First-principles data

Formula & Space group & System & Method & Remark & Net p spin on the atom (in its PAW sphere) [electrons] \\
\hline
wurtzite ZnO & P6₃mc & Ag_Zn–N_O complex, charge +1, spin 1/2, about Cs symmetry, nucleus: O with 4 Zn at 1.93 to 2.03 Å, 4.8 Å from the atom with the most spin & HSE06 hybrid DFT & this charge is never the stable one; the ground state is unsure & -0.023 \\
wurtzite AlN & P63mc & Ge on Al's site next to interstitial N, charge -1, spin 1/2, about Cs symmetry, nucleus: N with 1 N at 1.47 Å, 1 Ge at 1.79 Å and 3 Al at 2.02 to 2.18 Å, part of the defect, 1.79 Å from the atom with the most spin & HSE06 hybrid DFT & this charge is never the stable one & -0.006 \\